Simulation summary

Calculations on La2Pd3PtAl2 (P3m1, #156) with DFT (r2SCAN) yield a Pt–Al nearest-neighbor distance of 2.60 Å, a Pd–Al nearest-neighbor distance of 2.61 Å, a La–Pd nearest-neighbor distance of 3.09 Å and a La–Pt nearest-neighbor distance of 3.10 Å.
Calculations on BaPt3GaSi (Cmcm, #63) with DFT (r2SCAN) yield a Pt–Si nearest-neighbor distance of 2.32 Å, a Pt–Ga nearest-neighbor distance of 2.47 Å and a Ba–Pt nearest-neighbor distance of 2.92 Å.
With r2SCAN+rVV10, we obtain for δ-GeS2 (I41/acd) a Ge–S nearest-neighbor distance of 2.22 Å.
Calculations on BP (R-3m, #166) with DFT (r2SCAN) yield a shortest B–B distance of 1.77 Å and a B–P nearest-neighbor distance of 1.96 Å.
With DFT (r2SCAN), we obtain for Mg16MoAl12 (R3m, #160) a shortest Al–Al distance of 2.59 Å, a Mg–Mo nearest-neighbor distance of 2.75 Å, a Mg–Al nearest-neighbor distance of 2.87 Å and a shortest Mg–Mg distance of 2.97 Å.
With DFT (r2SCAN), we obtain for Ag4Zn5Ga2 (P2/m, #10) a shortest Zn–Zn distance of 2.50 Å, a Zn–Ga nearest-neighbor distance of 2.56 Å and an Ag–Zn nearest-neighbor distance of 2.75 Å.
Calculations on Ti2CrB2 (P4/mbm, #127) with DFT (r2SCAN) yield a shortest B–B distance of 1.80 Å, a Ti–B nearest-neighbor distance of 2.34 Å and a Cr–B nearest-neighbor distance of 2.37 Å.
Calculations on (H3O)Ag(HSO4)2 (P21/c, #14) with r2SCAN+rVV10 yield a H–O nearest-neighbor distance of 1.00 Å, a S–O nearest-neighbor distance of 1.44 Å and an Ag–O nearest-neighbor distance of 2.44 Å.
With DFT (r2SCAN), we obtain for Zr2Fe2Ge2C (C2/m, #12) a Fe–C nearest-neighbor distance of 1.86 Å, a Fe–Ge nearest-neighbor distance of 2.38 Å and a Zr–C nearest-neighbor distance of 2.42 Å.
Calculations on Pd2AgGa2 (P4/mbm) with DFT (r2SCAN) yield a Pd–Ga nearest-neighbor distance of 2.56 Å and an Ag–Ga nearest-neighbor distance of 2.77 Å.
Calculations on Ba2Pt3Ga5 (Ibam, #72) with DFT (r2SCAN) yield a Pt–Ga nearest-neighbor distance of 2.57 Å and a Ba–Ga nearest-neighbor distance of 3.32 Å.
With DFT (r2SCAN), we obtain for Ag9In2Sn (P4/mmm) a shortest Ag–Ag distance of 2.96 Å, an Ag–In nearest-neighbor distance of 2.96 Å and an Ag–Sn nearest-neighbor distance of 2.96 Å.